Compound  Symmetry  System  Theory  Remark  Semilocal electron affinity [eV]  Semilocal ionisation energy [eV]
Hf₂Na₆O₇  P-1, No. 2  (001) face  r2SCAN+rVV10  about 1.0 eV more on a face of like energy  0.28  3.61
TbVO3  Pnma  (121) surface  r2SCAN+rVV10  4f levels left out  3.63  4.18